Computed values

[r2SCAN] hafnium substituting for gallium near the interface of amorphous HfO2 on amorphous InGaZnO4, site in the amorphous InGaZnO4 film, 1.1 Å off interface 1, CN = 5 (O) (remark: one site in one model; shallow levels aren't counted): stable charge state q for any E_F in the a-InGaZnO4 gap = 1 e